aqueous [WO(C7H4O3)(OH)2(H2O)], distorted octahedral, singlet, ligand bound by 1 carboxyl O and 1 phenolic O; ligand, in any protonation state: salicylate by ωB97M-V/SMD//B3LYP-D4 with no outer waters => bond order (Wiberg) between W and the ligand phenolic O 0.73, Wiberg bond index (WBI) for W–O(carboxyl) 0.57, WBI for the terminal W–oxo bond 1.82, Wiberg index for the tungsten–hydroxide bond 0.90, Wiberg index of the tungsten–water bond 0.19